Calculated properties

Q: What does DFT-PBEsol give for Mn$_{4}$Be$_{3}$Si$_{3}$O$_{12}$Se (No. 218) (remark: not the ground state)?
A: The magnetization M is 0.9 μB/atom.

Q: What does DFT (LDA) give for MoGe$_{5}$N$_{8}$ (No. 51) (close pair) (remark: doubtful: the moment doesn't fit the electron count, so bands are partly filled on this k-mesh)?
A: The calculated HOMO-LUMO gap is 0.000 eV.

Task: estimate the DFT (r2SCAN) result for a neutral Sb-on-Cu antisite in CuSbF$_{6}$ (No. 148) (32-atom cell, from the pure elements) (remark: doubtful: two programs disagree under PBEsol).
Answer: defect formation enthalpy ΔH$_{f}$ -0.1 eV

Q: What does DFT (r2SCAN) give for a vanadium atom occupying a Zr lattice site in ordered Zr$_{3}$In$_{0.5}$Al$_{0.5}$ (No. 200) (1 in 24) (remark: doubtful: the cells may be in different spin or electronic states, so their differences needn't come from the stated change)?
A: The DOS within ~0.4 eV of E$_{F}$ is 1.051 states/eV per atom.

Q: What does DFT (LDA) give for a neutral S-on-Se antisite (site 2 of 3) in ordered ZnS$_{0.25}$Se$_{0.75}$ (No. 8) (32-atom cell, from the pure elements) (remark: doubtful: it includes the strain energy of another functional's geometry)?
A: The defect formation enthalpy ΔH$_{f}$ is -0.3 eV.

Q: What does DFT (r2SCAN) give for the (001) face of RaCrS$_{2}$ (radium chromium sulfide) (No. 129) (9.1 Å film)?
A: The work function is 2.9 eV.

Q: What does optPBE-vdW give for a neutral Mg interstitial in MgAuF$_{5}$ (magnesium gold fluoride) (No. 2) (28-atom cell, from the pure elements) (remark: doubtful: it includes the strain energy of another functional's geometry)?
A: The defect formation enthalpy ΔH$_{f}$ is -5.4 eV.

Task: estimate the DFT (r2SCAN) result for a Ge atom occupying a P lattice site in ordered AlP$_{0.25}$As$_{0.75}$ (No. 121) (1 in 5).
Answer: substitution energy 2.5 eV